Computed values

[optB88-vdW//rev-vdW-DF2] COOH adsorbed on the Rh(211) surface with 1.7 preadsorbed Cp ligands per nm², 1.78 nm² cell (remark: the same calculation in rev-vdW-DF2 missed its lab check on clean surfaces; the search may have missed a lower arrangement of the layer; the clean surface's cell may differ in width): ΔE_ads relative to the clean surface (positive = weaker adsorption) = -0.11 eV
[rev-vdW-DF2] NH2NH adsorbed on Mo(110) precovered with 2.3 acac per nm², 1.75 nm² cell, acac: acetylacetonate (remark: this method missed its lab check on clean surfaces; the layer has a lower arrangement that the search missed; the clean surface's cell may differ in width): ΔE_ads relative to the clean surface (positive = weaker adsorption) = 0.42 eV
[RPBE//rev-vdW-DF2] OOH adsorbed on Ru(0001) precovered with 3.1 Me-amd per nm², 1.59 nm² cell, Me-amd: N,N'-dimethylacetamidinate (remark: the same calculation in rev-vdW-DF2 missed its lab check on clean surfaces; an adsorbed state may be short-lived; a bond is so stretched that an adsorbate may be little more than its pieces; includes a transfer of charge that depends on the cell, and is probably overstated; the clean surface was searched harder than the layer; the clean surface's cell may differ in width): ΔE_ads relative to the clean surface (positive = weaker adsorption) = 0.69 eV
[optB88-vdW//rev-vdW-DF2] Mo(N(CH3)2)4 adsorbed on Si-terminated tetragonal MoSi2(112) precovered with 3.6 N(CH3)2 per nm², 1.65 nm² cell (remark: the same calculation in rev-vdW-DF2 missed its lab check on clean surfaces; an adsorbed state may be short-lived; it binds differently on the clean surface): ΔE_ads relative to the clean surface (positive = weaker adsorption) = 2.22 eV
[rev-vdW-DF2] Ir(C2H4)2(acac) adsorbed on Ir(211) precovered with 1.6 acac per nm², 1.82 nm² cell, acac: acetylacetonate (remark: this method missed its lab check on clean surfaces; it may split as it lands; the layer has a lower arrangement that the search missed; the search may have missed a lower arrangement of the layer): ΔE_ads relative to the clean surface (positive = weaker adsorption) = 0.88 eV
[r2SCAN+rVV10//rev-vdW-DF2] MoI₄* on Si-terminated Mo₃Si(110) precovered with 8.9 Si*/nm², 1.35 nm² cell (remark: the same calculation in rev-vdW-DF2 missed its lab check on clean surfaces; it may split as it lands): ΔE_ads relative to the clean surface (positive = weaker adsorption) = 1.10 eV
[RPBE//rev-vdW-DF2] Co(acac)2 adsorbed on Si-terminated CoSi2(111) precovered with 5.4 Cl per nm², 1.49 nm² cell, acac: acetylacetonate (remark: the same calculation in rev-vdW-DF2 missed its lab check on clean surfaces; it binds differently on the clean surface): ΔE_ads relative to the clean surface (positive = weaker adsorption) = -0.62 eV